Simulation summary

A neutral H interstitial defect (H_{i}) in CGe3 (P3m1, #156) (36 atoms per supercell) was studied in DFT (PBE), where its density of states within about 0.4 eV of the Fermi energy equals 0.204 states/eV per atom.

Within DFT (PBEsol), the (010) surface of Sc2Sb2SeTe5 (Cm) (6.0 Å film) is found to have a mean nearest-neighbor separation of 2.777 Å, a separation of the film's two opposite outermost atomic planes of 7.804 Å and a minimum distance between any two atoms of 2.567 Å.

Within PBEsol+D3(BJ), neutral S on the Sn site (S_{Sn}) in a sheet of tin(IV) sulfide (supercell size: 36 atoms, chemical potential limit: Sn-rich) (remark: doubtful: it includes the strain energy of another functional's geometry) is found to have a formation energy E_f of 3.36 eV.

A neutral vacant Al site (Va_{Al}) in Al2Rh (P4/mmm, #123) (supercell size: 24 atoms, chemical potential limit: Al-rich) was studied in DFT (PBE), where its formation energy E_f equals 1.59 eV.